## monoclinic As₂Se₃, Hf at the As position, occupying 4e with 3 Se neighbours at an average 2.42 Å
r²SCAN+rVV10 results
Hf–Se nearest-neighbour bond length for charge +1: 2.52 angstrom
off-centre displacement of the Hf atom at charge +1: 0.57 angstrom
Hf–Se nearest-neighbour bond length for charge 0: 2.59 angstrom
off-centre displacement of the Hf atom at charge 0: 0.72 angstrom
Hf–Se nearest-neighbour bond length for charge -2: 2.49 angstrom
off-centre displacement of the Hf atom at charge -2: 0.82 angstrom